Simulation summary

[PBE] SrAu5 (P6/mmm), +0.75% uniaxial strain along [0001]: computed band-gap energy = 0.0 eV
[PET-OMat-S (machine-learned potential)] LiC (lithium carbide) (Fm3̄m): energy per atom referenced to the Immm structure = 1942 meV/atom
[PBE] Cu₂TlTe₂ (copper thallium telluride) (I4/mmm), at 2 GPa: ΔV/V_0 = -5.347 %
[HSE06] Al₃In₃N₄P₂ (P3m1), on the lattice of In3Al3N4As2: computed band-gap energy = 0.0 eV
[PBEsol] TaVO₅ (tantalum vanadium oxide) (I4mm), at 5 GPa: unit cell dimension a = 5.069 Å, cell parameter along the c axis = 8.934 Å, density = 4.513 g/cc, mean NN distance = 1.778 Å, shortest center-to-vertex distance in the V coordination polyhedron = 1.728 Å, longest V–X distance (X = first-shell neighbor) = 1.783 Å
[SevenNet-l3i5 (machine-learned potential)] GaInPSb (R3m), +2.25% uniaxial strain along [0001]: ΔE vs. the undeformed cell = 2.671 meV/atom, axial stress under uniaxial loading (tensile positive) = 1.365 GPa
[rev-vdW-DF2] Ca₃SeTe₂ (P6̄m2): computed E_g (direct) = 2.519 eV
[r2SCAN] ReMo₃S₆Se₂ (P3m1): magnetic moment per atom = 0.1 μB/atom
[LDA] Nb₄GeC₃ (P4̄3m): softest optical mode frequency at q = 0 (negative if unstable) = 114.2 cm-1
[PBE] InGaCuO₄ (indium gallium copper oxide) (R3m), +0.75% uniaxial strain along [11-20]: atomic volume = 12 Å3/atom
[HSE06] Cu₂AlGaO₄ (copper aluminum gallium oxide) (P3̄m1): computed E_g (direct) = 3.706 eV
[PBE] Mo6Fe4Ni2C (Fd-3m): unit cell dimension a = 10.93 Å
[PBEsol] K₂PdC₂ (potassium palladium carbide) (P3̄m1), -0.75% biaxial strain in the (10-10) plane (remark: doubtful): harmonic mean of the directional hole effective masses = 0.701 m₀
[rVV10] FeSb₂ (iron antimonide) (Pnnm), started as Pnnm (remark: doubtful): DOS within ~0.2 eV of E_F = 0.536 states/eV per atom
[r2SCAN] NiSBr, freestanding sheet: vacuum work function = 5.4 eV
[GFN1-xTB (tight binding)] alpha-Si₃N₄ (P31c): CBM effective mass = 0.85 m₀; vs experimental value: Si3N4 (amorphous): electron mass = 0.5 m_e (film, approximate value)
[rVV10] Sn₄NF₄Cl (Cm): ΔE_f = -1.5 eV per atom
[MACE-MPA-0 (machine-learned potential)] LaScTa₂O₈ (lanthanum scandium tantalum oxide) (Cm), -2% uniaxial strain along [100]: atomic volume = 14 Å3/atom
[PBEsol] ordered Hf₀.₂₅Ti₀.₇₅O₂ (P4̄m2): ΔE_f = -3.1 eV per atom
[HSEsol] Li₂K₂AsBr (R3m), at 1 GPa: computed band-gap energy = 0.9 eV
[PBEsol] hexagonal CdTe, started as wurtzite: elastic stiffness coefficient c33 = 70.03 GPa, elastic stiffness coefficient c44 = 11.64 GPa, Poisson's ratio ν_H in the Hill approximation = 0.350, aggregate compressional wave velocity V_P = 3.202 km s⁻¹, aggregate shear-wave velocity V_S = 1.537 km s⁻¹, Debye temperature from elastic wave velocities = 158.4 K; vs experimental value: CdTe (cubic, F-43m): Debye temperature = 160 K; CdTe (zincblende, F-43m): Poisson's ratio = 0.41, longitudinal speed of sound = 3.35 km/s, transverse speed of sound = 1.7 km/s (300 K)
[PBEsol] wurtzite CuCl (P63mc): computed E_g (direct) = 0.591 eV; vs experimental value: CuCl (F-43m): band gap = 3.31 eV
[PBEsol] WN (P63mc), +4.5% shear strain between [0001] and [1-100]: DOS within ~0.2 eV of E_F = 0.673 states/eV per atom, mean carrier speed at the Fermi energy = 3.786 10⁵ m/s, ΔE vs. the undeformed cell = 4.653 meV/atom, shear stress component = 2.782 GPa
[LDA] WVS₂Se₂ (P6̄m2), on the lattice of TaWS2Se2: DOS within ~0.2 eV of E_F = 0.353 states/eV per atom, near-E_F spin polarization = -12.90 %, largest local magnetic moment (spin contribution) = 0.653 μ_B